With DFT (r2SCAN), we obtain for monoclinic CuVO2F2 (P21/c, no. 14) a maximum local spin moment of 0.770 Bohr magnetons.

With DFT (PBE), we obtain for SbFeO3 (R3c) (+2.25% shear strain between [11-20] and [0001]) a maximum local spin moment of 3.682 Bohr magnetons.